Simulation summary

Q: What does rev-vdW-DF2 give for CFO adsorbed on the Rh(111) surface?
A: The shortest O-Rh distance (adsorbate O, surface Rh) is 2.17 Å, the shortest C-Rh distance (adsorbate C, surface Rh) is 1.95 Å, the O-C bond length of the adsorbed species is 1.25 Å and the C-F bond length of the adsorbed species is 1.35 Å.